## RbSnH [P21/m]
GGA-PBEsol results
formation energy: -0.2 eV per atom